DFT results

Q: What does r²SCAN give for Fe7PtN2 (iron platinum nitride) in Fm-3m?
A: The bare intraband plasma frequency ħω_p is 2.67 eV, the lowest plasmon energy is 11.70 eV, the fraction of incident sunlight absorbed by an opaque specimen is 46 %, the light transmittance τv of a 10 nm layer is 23 % and the average interband contribution to Im(ε) in the 800–2500 nm range is 36.

Task: estimate the r²SCAN result for Ta2NbSe4 (tantalum niobium selenide) in C2/m.
Answer: calculated bandgap 0.0 eV